PET-OMAD-S (machine-learned potential) predicts that Pb3SiS8 (space group R-3m, no. 166) (remark: without LO-TO splitting) has a highest zone-center phonon of 369 cm-1. DFT-LDA gives Cr3Os (space group Pm-3n) a calculated band gap of 0.00 eV. In experiments on it, the band gap is 0 eV (A15, a metal, no gap). GW (G0W0@PBE) predicts that 3R-WS2 (space group R3m) (at 4.5 GPa) has a calculated band gap of 1.01 eV. In experiments on WS2 (3R, R3m) at ambient pressure, the optical gap is 2.07 eV. r²SCAN predicts that Al2CuAg (space group Pmm2, no. 25) (under uniaxial strain of +4.5% in the [001] direction, other dimensions fixed) has a density of states within about 0.2 eV of the Fermi level of 0.249 states/eV per atom, a mean Fermi velocity of 8.513 10⁵ m/s and a uniaxial stress, positive in tension of 5.850 GPa.